| Crystal | Space group | Theory | Electron band mass [m0] |
|---|---|---|---|
| ScInO3 | R-3c, No. 167 | DFT-PBEsol | 0.34 |